DFT results

Fe2IrH6 (P21/c) was studied in r2SCAN meta-GGA, where its maximum atomic magnetic moment μ_max equals 2.66 μB, its magnetization equals 0.00 T, its magnitude of the spin polarization at the Fermi level equals 0.00 % and its ferromagnetic stabilization energy relative to the lowest competing magnetic order equals -119 meV per magnetic atom.